First-principles data

According to HSE06 ΔSCF on r2SCAN geometries, Se substituting for S complexed with C substituting for S in molybdenite (molybdenum disulfide) (P63/mmc) (2H polytype, at the measured lattice, charge 0, atom: Mo with 1 C at 2.02 Å, 4 S at 2.40 to 2.41 Å and 1 Se at 2.55 Å, 2.0 Å from the defect) (remark: such values missed their lab check, which had only other elements) has an E_B(Mo 3d) − E_B(Mo 3d, perfect crystal) of -0.22 eV.